orthorhombic PtIrNi₂Al₄ (space group Pmm2) was studied in AM05, where its volume equals 13 Å³ per atom.

rhombohedral ordered CdS₀.₈Te₀.₂ (space group R3m) was studied in HSE06 hybrid DFT, where its volume equals 27 Å³ per atom.